First-principles data

[DFT (PBE)] PtTe (space group R-3m, no. 166), point defect Ga_{Pt}, substitution level 1/14: density of electronic states g(E) within roughly 0.4 eV on either side of the Fermi level = 0.471 states/eV per atom